LiMoO₂ (P1̄), temperature: 300 by PBEsol => c-axis lattice thermal conductivity at 300 K (BTE, PBEsol) 3.25 W/m-K
CaZn₂As₂ (P3̄m1), temperature: 300 by PBEsol => c-axis lattice thermal conductivity at 300 K (BTE, PBEsol) 3.19 W/m-K